First-principles data

HSE06 gives CdSrPF in P4/nmm, no. 129 a theoretical least direct gap of 2.08 eV and a theoretical band gap with spin-orbit coupling of 2.06 eV.

r2SCAN predicts that the (11-1) facet of Sn4Al7Mg4Na15O30 in C2, no. 5 (different surface termination) (remark: may be polar) has a surface energy of 1.01 J/m².